Calculated properties

SrLaAuTe2Se (space group Cmcm)
functional: r²SCAN+rVV10
gap slope with pressure: -10.9 meV/GPa
calculated gap slope with log volume: 0.51 eV
calculated least direct gap slope with log volume: 0.51 eV
hydrostatic bulk modulus: 46.8 GPa

BaGa2O3S (space group No. 44)
functional: r²SCAN
gap slope with pressure: 28.9 meV/GPa
calculated gap slope with log volume: -2.02 eV
calculated least direct gap slope with log volume: -1.36 eV
hydrostatic bulk modulus: 69.7 GPa

Cu(NO3)2·6H2O (space group P-1)
functional: r²SCAN+rVV10
gap slope with pressure: -0.9 meV/GPa
calculated gap slope with log volume: 0.02 eV
calculated least direct gap slope with log volume: 0.01 eV
hydrostatic bulk modulus: 22.9 GPa

Si2ON2 (space group Cmc21)
functional: r²SCAN
gap slope with pressure: 65.4 meV/GPa
calculated gap slope with log volume: -8.80 eV
calculated least direct gap slope with log volume: -8.80 eV
hydrostatic bulk modulus: 135 GPa

YFeF5 (space group C2/c)
functional: r²SCAN+U
gap slope with pressure: -5.6 meV/GPa
calculated gap slope with log volume: 0.51 eV
calculated least direct gap slope with log volume: 0.50 eV
log moment slope with log volume: 0.02
hydrostatic bulk modulus: 91.7 GPa

4H-AlN
functional: r²SCAN
gap slope with pressure: 7.2 meV/GPa
calculated gap slope with log volume: -1.53 eV
calculated least direct gap slope with log volume: -9.15 eV
hydrostatic bulk modulus: 211 GPa
measured: AlN (wurtzite, P63mc): pressure slope of the gap = 49 meV/GPa, bulk modulus = 220 GPa

CuAlBr4 (space group No. 112)
functional: r²SCAN+rVV10
gap slope with pressure: 98.6 meV/GPa
calculated gap slope with log volume: -1.72 eV
calculated least direct gap slope with log volume: -1.85 eV
hydrostatic bulk modulus: 17.4 GPa

BaBiO2F (space group P21/m)
functional: r²SCAN
gap slope with pressure: -70.3 meV/GPa
calculated gap slope with log volume: 2.05 eV
calculated least direct gap slope with log volume: 1.16 eV
hydrostatic bulk modulus: 29.2 GPa